A (11-20) slab of hexagonal LaAuSn in P63mc (9.5 Å thick) was studied in r2SCAN, where its work function equals 3.5 eV.
triclinic Au3GeSb in P-1 was studied in vdW-DF2 (remark: doubtful: it includes the strain energy of another functional's geometry), where its formation energy equals 0.2 eV per atom.
A neutral Ga vacancy (site 4 of 6) in Ga6P3AsSb2 in P3m1 (36-atom cell) was studied in PBEsol+D3(BJ) (remark: doubtful: the moment doesn't fit the electron count, so bands are partly filled on this k-mesh), where its net spin moment of the cell equals 1.632 μB and its largest spin moment on one atom equals 0.364 μB.
Within WC, neutral V_Ni in orthorhombic SrNi2Si in Pmmn (32-site supercell) is found to have a density of states within about 0.4 eV of the Fermi level of 0.500 states/eV per atom.